Relaxed structures from a DFT study of adsorbed atomic Cl on the (111) surface of Co (Fm-3m); unreconstructed, with the B step (close-packed, with a triangular microfacet), on the vicinal (332) surface with terraces 11.3 Å wide, one Cl per 7.3 Å of step

They can include metastable forms, forms that only their symmetry keeps from distorting, and reference structures, such as a clean host or a free molecule. Many lattices were held, and may come from another functional.

A slab (1 Cl and 81 Co atoms, net moment 134.7 μB), relaxed in PBEsol with the first 39 atoms held:
82
Lattice="7.3446 0 0 0 11.4832 0 0 0 23.6" pbc="T T F"
Co 1.224 7.307 5.502
Co 3.672 7.307 5.502
Co 6.121 7.307 5.502
Co 0 9.395 5.871
Co 2.448 9.395 5.871
Co 4.896 9.395 5.871
Co 1.224 0 6.24
Co 3.672 0 6.24
Co 6.121 0 6.24
Co 0 2.088 6.609
Co 2.448 2.088 6.609
Co 4.896 2.088 6.609
Co 1.224 4.176 6.978
Co 3.672 4.176 6.978
Co 6.121 4.176 6.978
Co 0 6.264 7.347
Co 2.448 6.264 7.347
Co 4.896 6.264 7.347
Co 1.224 8.351 7.716
Co 3.672 8.351 7.716
Co 6.121 8.351 7.716
Co 0 10.439 8.086
Co 2.448 10.439 8.086
Co 4.896 10.439 8.086
Co 1.224 1.044 8.455
Co 3.672 1.044 8.455
Co 6.121 1.044 8.455
Co 0 3.132 8.824
Co 2.448 3.132 8.824
Co 4.896 3.132 8.824
Co 1.224 5.22 9.193
Co 3.672 5.22 9.193
Co 6.121 5.22 9.193
Co 0 7.307 9.562
Co 2.448 7.307 9.562
Co 4.896 7.307 9.562
Co 1.224 9.395 9.931
Co 3.672 9.395 9.931
Co 6.121 9.395 9.931
Co 0.002 -0.001 10.305
Co 2.446 -0.001 10.305
Co 4.896 0.001 10.299
Co 1.224 2.093 10.668
Co 3.671 2.093 10.667
Co 6.122 2.093 10.667
Co 4.896 4.197 11.05
Co 0.001 4.199 11.052
Co 2.447 4.199 11.052
Co 1.224 6.284 11.427
Co 3.672 6.281 11.422
Co 6.121 6.281 11.422
Co 0.001 8.363 11.812
Co 2.448 8.363 11.812
Co 4.896 8.362 11.799
Co 1.224 10.436 12.201
Co 3.667 10.439 12.164
Co 6.126 10.439 12.164
Co 0.007 1.036 12.534
Co 2.442 1.036 12.534
Co 4.896 1.039 12.52
Co 1.224 3.139 12.887
Co 3.673 3.138 12.886
Co 6.119 3.138 12.886
Co 2.452 5.243 13.297
Co 4.896 5.239 13.293
Co 7.341 5.243 13.297
Co 1.224 7.293 13.589
Co 3.679 7.312 13.592
Co 6.114 7.312 13.592
Co 4.896 9.405 13.934
Co 2.49 9.376 13.999
Co 7.303 9.376 13.999
Co 3.694 0.023 14.307
Co 6.098 0.023 14.307
Co 1.224 0.04 14.384
Co 2.452 2.095 14.67
Co 4.896 2.093 14.673
Co 7.341 2.095 14.67
Co 1.224 4.123 14.995
Co 3.674 4.125 14.997
Co 6.119 4.125 14.997
Cl 1.224 9.777 15.853

A slab (1 Cl and 81 Co atoms, net moment 134.7 μB), relaxed in PBEsol with the first 39 atoms held:
82
Lattice="7.3446 0 0 0 11.4832 0 0 0 23.6" pbc="T T F"
Co 1.224 7.307 5.502
Co 3.672 7.307 5.502
Co 6.121 7.307 5.502
Co 0 9.395 5.871
Co 2.448 9.395 5.871
Co 4.896 9.395 5.871
Co 1.224 0 6.24
Co 3.672 0 6.24
Co 6.121 0 6.24
Co 0 2.088 6.609
Co 2.448 2.088 6.609
Co 4.896 2.088 6.609
Co 1.224 4.176 6.978
Co 3.672 4.176 6.978
Co 6.121 4.176 6.978
Co 0 6.264 7.347
Co 2.448 6.264 7.347
Co 4.896 6.264 7.347
Co 1.224 8.351 7.716
Co 3.672 8.351 7.716
Co 6.121 8.351 7.716
Co 0 10.439 8.086
Co 2.448 10.439 8.086
Co 4.896 10.439 8.086
Co 1.224 1.044 8.455
Co 3.672 1.044 8.455
Co 6.121 1.044 8.455
Co 0 3.132 8.824
Co 2.448 3.132 8.824
Co 4.896 3.132 8.824
Co 1.224 5.22 9.193
Co 3.672 5.22 9.193
Co 6.121 5.22 9.193
Co 0 7.307 9.562
Co 2.448 7.307 9.562
Co 4.896 7.307 9.562
Co 1.224 9.395 9.931
Co 3.672 9.395 9.931
Co 6.121 9.395 9.931
Co 0 11.482 10.308
Co 2.445 11.482 10.3
Co 4.9 11.482 10.3
Co 1.222 2.09 10.671
Co 3.672 2.087 10.671
Co 6.122 2.09 10.671
Co 0 4.198 11.049
Co 2.447 4.198 11.047
Co 4.897 4.198 11.047
Co 1.224 6.279 11.423
Co 3.672 6.28 11.422
Co 6.121 6.279 11.423
Co 0 8.362 11.806
Co 2.447 8.359 11.803
Co 4.898 8.359 11.803
Co 1.218 10.438 12.19
Co 3.672 10.446 12.155
Co 6.127 10.438 12.19
Co 2.443 1.039 12.524
Co 4.901 1.039 12.524
Co 0 1.034 12.553
Co 1.224 3.141 12.886
Co 3.672 3.14 12.881
Co 6.12 3.141 12.886
Co 0 5.248 13.297
Co 2.449 5.242 13.292
Co 4.896 5.242 13.292
Co 1.231 7.313 13.596
Co 3.672 7.308 13.602
Co 6.113 7.313 13.596
Co 2.471 9.393 13.939
Co 4.873 9.393 13.939
Co 0 9.361 14.002
Co 3.672 0.006 14.301
Co 1.252 0.017 14.375
Co 6.093 0.017 14.375
Co 0 2.128 14.671
Co 2.454 2.096 14.664
Co 4.891 2.096 14.664
Co 1.229 4.137 14.997
Co 3.672 4.129 14.994
Co 6.116 4.137 14.997
Cl 0 10.487 15.982

A slab (1 Cl and 81 Co atoms, net moment 134.6 μB), relaxed in PBEsol with the first 39 atoms held:
82
Lattice="7.3446 0 0 0 11.4832 0 0 0 23.6" pbc="T T F"
Co 1.224 7.307 5.502
Co 3.672 7.307 5.502
Co 6.121 7.307 5.502
Co 0 9.395 5.871
Co 2.448 9.395 5.871
Co 4.896 9.395 5.871
Co 1.224 0 6.24
Co 3.672 0 6.24
Co 6.121 0 6.24
Co 0 2.088 6.609
Co 2.448 2.088 6.609
Co 4.896 2.088 6.609
Co 1.224 4.176 6.978
Co 3.672 4.176 6.978
Co 6.121 4.176 6.978
Co 0 6.264 7.347
Co 2.448 6.264 7.347
Co 4.896 6.264 7.347
Co 1.224 8.351 7.716
Co 3.672 8.351 7.716
Co 6.121 8.351 7.716
Co 0 10.439 8.086
Co 2.448 10.439 8.086
Co 4.896 10.439 8.086
Co 1.224 1.044 8.455
Co 3.672 1.044 8.455
Co 6.121 1.044 8.455
Co 0 3.132 8.824
Co 2.448 3.132 8.824
Co 4.896 3.132 8.824
Co 1.224 5.22 9.193
Co 3.672 5.22 9.193
Co 6.121 5.22 9.193
Co 0 7.307 9.562
Co 2.448 7.307 9.562
Co 4.896 7.307 9.562
Co 1.224 9.395 9.931
Co 3.672 9.395 9.931
Co 6.121 9.395 9.931
Co 0 0.004 10.302
Co 2.448 0.004 10.302
Co 4.896 0.003 10.297
Co 1.224 2.095 10.679
Co 3.67 2.095 10.67
Co 6.123 2.095 10.67
Co 0.001 4.197 11.059
Co 2.447 4.197 11.059
Co 4.896 4.192 11.054
Co 1.224 6.285 11.421
Co 3.673 6.286 11.417
Co 6.12 6.286 11.417
Co 0.001 8.355 11.811
Co 2.447 8.355 11.811
Co 4.896 8.355 11.807
Co 1.224 10.443 12.166
Co 3.671 10.439 12.162
Co 6.122 10.439 12.162
Co 0 1.043 12.545
Co 2.448 1.043 12.545
Co 4.896 1.038 12.525
Co 1.224 3.129 12.921
Co 3.664 3.131 12.9
Co 6.129 3.131 12.9
Co 0.004 5.258 13.279
Co 2.444 5.258 13.279
Co 4.896 5.251 13.282
Co 1.224 7.318 13.614
Co 3.674 7.318 13.61
Co 6.119 7.318 13.61
Co 2.453 9.401 13.954
Co 4.896 9.401 13.952
Co 7.34 9.401 13.954
Co 1.224 11.458 14.311
Co 3.678 11.478 14.314
Co 6.115 11.478 14.314
Co 2.475 2.059 14.739
Co 4.896 2.077 14.667
Co 7.318 2.059 14.739
Co 1.224 4.194 14.992
Co 3.702 4.159 14.974
Co 6.091 4.159 14.974
Cl 1.224 2.607 16.606

A slab (1 Cl and 81 Co atoms, net moment 134.5 μB), relaxed in PBEsol with the first 39 atoms held:
82
Lattice="7.3446 0 0 0 11.4832 0 0 0 23.6" pbc="T T F"
Co 1.224 7.307 5.502
Co 3.672 7.307 5.502
Co 6.121 7.307 5.502
Co 0 9.395 5.871
Co 2.448 9.395 5.871
Co 4.896 9.395 5.871
Co 1.224 0 6.24
Co 3.672 0 6.24
Co 6.121 0 6.24
Co 0 2.088 6.609
Co 2.448 2.088 6.609
Co 4.896 2.088 6.609
Co 1.224 4.176 6.978
Co 3.672 4.176 6.978
Co 6.121 4.176 6.978
Co 0 6.264 7.347
Co 2.448 6.264 7.347
Co 4.896 6.264 7.347
Co 1.224 8.351 7.716
Co 3.672 8.351 7.716
Co 6.121 8.351 7.716
Co 0 10.439 8.086
Co 2.448 10.439 8.086
Co 4.896 10.439 8.086
Co 1.224 1.044 8.455
Co 3.672 1.044 8.455
Co 6.121 1.044 8.455
Co 0 3.132 8.824
Co 2.448 3.132 8.824
Co 4.896 3.132 8.824
Co 1.224 5.22 9.193
Co 3.672 5.22 9.193
Co 6.121 5.22 9.193
Co 0 7.307 9.562
Co 2.448 7.307 9.562
Co 4.896 7.307 9.562
Co 1.224 9.395 9.931
Co 3.672 9.395 9.931
Co 6.121 9.395 9.931
Co 0.002 0.003 10.297
Co 2.447 0.003 10.297
Co 4.896 0.002 10.294
Co 1.224 2.099 10.672
Co 3.673 2.092 10.666
Co 6.12 2.092 10.666
Co 4.896 4.197 11.05
Co 0.001 4.2 11.056
Co 2.447 4.2 11.056
Co 1.224 6.299 11.438
Co 3.674 6.291 11.412
Co 6.119 6.291 11.412
Co 0.013 8.346 11.832
Co 2.435 8.346 11.832
Co 4.896 8.363 11.804
Co 1.224 10.44 12.164
Co 3.67 10.44 12.163
Co 6.123 10.44 12.163
Co 2.449 1.037 12.533
Co 4.896 1.03 12.525
Co 7.344 1.037 12.533
Co 1.224 3.131 12.905
Co 3.675 3.122 12.885
Co 6.118 3.122 12.885
Co 2.466 5.217 13.225
Co 7.327 5.217 13.225
Co 4.896 5.242 13.274
Co 3.686 7.327 13.595
Co 6.107 7.327 13.595
Co 1.224 7.299 13.738
Co 2.449 9.415 13.955
Co 4.896 9.414 13.951
Co 7.343 9.415 13.955
Co 1.224 0.011 14.322
Co 3.67 0.011 14.322
Co 6.123 0.011 14.322
Co 0.013 2.098 14.68
Co 2.435 2.098 14.68
Co 4.896 2.079 14.675
Co 3.684 4.116 14.983
Co 6.109 4.116 14.983
Co 1.224 4.207 15.028
Cl 1.224 6.274 15.839

A slab (1 Cl and 81 Co atoms, net moment 134.4 μB), relaxed in PBEsol with the first 39 atoms held:
82
Lattice="7.3446 0 0 0 11.4832 0 0 0 23.6" pbc="T T F"
Co 1.224 7.307 5.502
Co 3.672 7.307 5.502
Co 6.121 7.307 5.502
Co 0 9.395 5.871
Co 2.448 9.395 5.871
Co 4.896 9.395 5.871
Co 1.224 0 6.24
Co 3.672 0 6.24
Co 6.121 0 6.24
Co 0 2.088 6.609
Co 2.448 2.088 6.609
Co 4.896 2.088 6.609
Co 1.224 4.176 6.978
Co 3.672 4.176 6.978
Co 6.121 4.176 6.978
Co 0 6.264 7.347
Co 2.448 6.264 7.347
Co 4.896 6.264 7.347
Co 1.224 8.351 7.716
Co 3.672 8.351 7.716
Co 6.121 8.351 7.716
Co 0 10.439 8.086
Co 2.448 10.439 8.086
Co 4.896 10.439 8.086
Co 1.224 1.044 8.455
Co 3.672 1.044 8.455
Co 6.121 1.044 8.455
Co 0 3.132 8.824
Co 2.448 3.132 8.824
Co 4.896 3.132 8.824
Co 1.224 5.22 9.193
Co 3.672 5.22 9.193
Co 6.121 5.22 9.193
Co 0 7.307 9.562
Co 2.448 7.307 9.562
Co 4.896 7.307 9.562
Co 1.224 9.395 9.931
Co 3.672 9.395 9.931
Co 6.121 9.395 9.931
Co 0 0.007 10.306
Co 2.447 0.003 10.295
Co 4.897 0.003 10.295
Co 1.222 2.098 10.675
Co 3.672 2.091 10.662
Co 6.123 2.098 10.675
Co 0 4.2 11.062
Co 2.445 4.196 11.055
Co 4.9 4.196 11.055
Co 1.224 6.281 11.43
Co 3.672 6.284 11.418
Co 6.12 6.281 11.43
Co 0 8.354 11.812
Co 2.447 8.355 11.807
Co 4.897 8.355 11.807
Co 1.223 10.439 12.165
Co 3.672 10.437 12.16
Co 6.121 10.439 12.165
Co 2.446 1.036 12.522
Co 4.899 1.036 12.522
Co 0 1.045 12.551
Co 1.219 3.132 12.914
Co 3.672 3.133 12.876
Co 6.125 3.132 12.914
Co 0 5.243 13.303
Co 2.447 5.247 13.281
Co 4.898 5.247 13.281
Co 1.224 7.318 13.611
Co 3.672 7.317 13.604
Co 6.121 7.318 13.611
Co 0 9.404 13.956
Co 2.45 9.402 13.952
Co 4.895 9.402 13.952
Co 1.229 11.479 14.319
Co 3.672 11.473 14.312
Co 6.116 11.479 14.319
Co 0 2.068 14.747
Co 2.468 2.066 14.659
Co 4.877 2.066 14.659
Co 3.672 4.124 14.964
Co 1.279 4.155 15.025
Co 6.066 4.155 15.025
Cl 0 3.378 16.702

A slab (1 Cl and 81 Co atoms, net moment 134.5 μB), relaxed in PBEsol with the first 39 atoms held:
82
Lattice="7.3446 0 0 0 11.4832 0 0 0 23.6" pbc="T T F"
Co 1.224 7.307 5.502
Co 3.672 7.307 5.502
Co 6.121 7.307 5.502
Co 0 9.395 5.871
Co 2.448 9.395 5.871
Co 4.896 9.395 5.871
Co 1.224 0 6.24
Co 3.672 0 6.24
Co 6.121 0 6.24
Co 0 2.088 6.609
Co 2.448 2.088 6.609
Co 4.896 2.088 6.609
Co 1.224 4.176 6.978
Co 3.672 4.176 6.978
Co 6.121 4.176 6.978
Co 0 6.264 7.347
Co 2.448 6.264 7.347
Co 4.896 6.264 7.347
Co 1.224 8.351 7.716
Co 3.672 8.351 7.716
Co 6.121 8.351 7.716
Co 0 10.439 8.086
Co 2.448 10.439 8.086
Co 4.896 10.439 8.086
Co 1.224 1.044 8.455
Co 3.672 1.044 8.455
Co 6.121 1.044 8.455
Co 0 3.132 8.824
Co 2.448 3.132 8.824
Co 4.896 3.132 8.824
Co 1.224 5.22 9.193
Co 3.672 5.22 9.193
Co 6.121 5.22 9.193
Co 0 7.307 9.562
Co 2.448 7.307 9.562
Co 4.896 7.307 9.562
Co 1.224 9.395 9.931
Co 3.672 9.395 9.931
Co 6.121 9.395 9.931
Co 0.001 0.004 10.301
Co 2.447 0.004 10.301
Co 4.896 0 10.303
Co 1.224 2.101 10.666
Co 3.672 2.1 10.665
Co 6.121 2.1 10.665
Co 0.001 4.205 11.05
Co 2.447 4.205 11.05
Co 4.896 4.204 11.046
Co 1.224 6.293 11.424
Co 3.672 6.29 11.421
Co 6.121 6.29 11.421
Co 0.005 8.362 11.831
Co 2.444 8.362 11.831
Co 4.896 8.37 11.799
Co 1.224 10.439 12.184
Co 3.667 10.446 12.16
Co 6.126 10.446 12.16
Co 0 1.045 12.523
Co 2.449 1.045 12.523
Co 4.896 1.044 12.521
Co 1.224 3.144 12.888
Co 3.674 3.141 12.887
Co 6.119 3.141 12.887
Co 2.454 5.245 13.279
Co 4.896 5.245 13.292
Co 7.339 5.245 13.279
Co 3.695 7.316 13.588
Co 6.097 7.316 13.588
Co 1.224 7.288 13.66
Co 4.896 9.419 13.935
Co 2.477 9.429 14.006
Co 7.316 9.429 14.006
Co 1.224 0.05 14.312
Co 3.677 0.024 14.311
Co 6.116 0.024 14.311
Co 2.45 2.098 14.674
Co 4.896 2.091 14.674
Co 7.343 2.098 14.674
Co 1.224 4.132 14.987
Co 3.673 4.125 14.989
Co 6.12 4.125 14.989
Cl 1.224 8.461 15.629

A slab (1 Cl and 81 Co atoms, net moment 134.6 μB), relaxed in PBEsol with the first 39 atoms held:
82
Lattice="7.3446 0 0 0 11.4832 0 0 0 23.6" pbc="T T F"
Co 1.224 7.307 5.502
Co 3.672 7.307 5.502
Co 6.121 7.307 5.502
Co 0 9.395 5.871
Co 2.448 9.395 5.871
Co 4.896 9.395 5.871
Co 1.224 0 6.24
Co 3.672 0 6.24
Co 6.121 0 6.24
Co 0 2.088 6.609
Co 2.448 2.088 6.609
Co 4.896 2.088 6.609
Co 1.224 4.176 6.978
Co 3.672 4.176 6.978
Co 6.121 4.176 6.978
Co 0 6.264 7.347
Co 2.448 6.264 7.347
Co 4.896 6.264 7.347
Co 1.224 8.351 7.716
Co 3.672 8.351 7.716
Co 6.121 8.351 7.716
Co 0 10.439 8.086
Co 2.448 10.439 8.086
Co 4.896 10.439 8.086
Co 1.224 1.044 8.455
Co 3.672 1.044 8.455
Co 6.121 1.044 8.455
Co 0 3.132 8.824
Co 2.448 3.132 8.824
Co 4.896 3.132 8.824
Co 1.224 5.22 9.193
Co 3.672 5.22 9.193
Co 6.121 5.22 9.193
Co 0 7.307 9.562
Co 2.448 7.307 9.562
Co 4.896 7.307 9.562
Co 1.224 9.395 9.931
Co 3.672 9.395 9.931
Co 6.121 9.395 9.931
Co 0.001 0.008 10.297
Co 2.448 0.01 10.298
Co 4.895 0.008 10.297
Co 1.224 2.105 10.674
Co 3.672 2.105 10.674
Co 6.121 2.099 10.665
Co 0.001 4.205 11.057
Co 2.448 4.206 11.062
Co 4.896 4.205 11.057
Co 1.224 6.284 11.433
Co 3.673 6.284 11.433
Co 6.121 6.289 11.424
Co 2.448 8.364 11.805
Co 4.897 8.363 11.806
Co 7.344 8.363 11.806
Co 1.226 10.447 12.164
Co 3.671 10.447 12.164
Co 6.121 10.446 12.164
Co 0.001 1.048 12.527
Co 4.895 1.048 12.527
Co 2.448 1.051 12.536
Co 6.121 3.143 12.882
Co 1.224 3.151 12.903
Co 3.672 3.151 12.903
Co 0.006 5.247 13.301
Co 2.448 5.241 13.287
Co 4.891 5.247 13.301
Co 1.225 7.33 13.601
Co 3.672 7.33 13.601
Co 6.121 7.328 13.605
Co 0 9.414 13.95
Co 2.448 9.414 13.951
Co 4.896 9.414 13.95
Co 1.221 0.007 14.318
Co 3.675 0.007 14.318
Co 6.121 0.005 14.318
Co 2.448 2.077 14.67
Co 4.898 2.088 14.668
Co 7.343 2.088 14.668
Co 6.121 4.12 14.98
Co 1.172 4.152 15.073
Co 3.725 4.152 15.073
Cl 2.448 4.55 16.826
